r2SCAN-L gives CrZn (Pm-3m) an atomic volume of 14.4 Å^3/atom.
GGA-PBEsol gives Al5Ir6Li (Cmmm) (+0.5% strain applied along the [001] axis) an atomic volume of 13.1 Å^3/atom.